Computed values

Q: What does PBE with spin-orbit coupling, by independent particles and with the shift to HSE06's gap, where absorption reaches 1 per μm give for tetragonal Tl$_2$PdCl$_4$ in #123 (gap: HSE06, wavelength: 1550, thickness: 500) (remark: by direct transitions alone, 1.92 eV above the indirect gap)?
A: The threshold energy hν for an absorption coefficient of 1 per μm including the spin-orbit interaction is 3.77 eV.